Calculated properties

PET-OMAD-S (machine-learned potential) run on LiTiAg₂ in No. 225 finished: softest optical mode frequency at q = 0 (negative if unstable) = 103.5 cm^-1
PBE run on LaYAl₂O₆ in No. 155, -2.4% biaxial strain in the (0001) plane (remark: doubtful) finished: hole eff. mass (directional harmonic avg.) = 1.642 m₀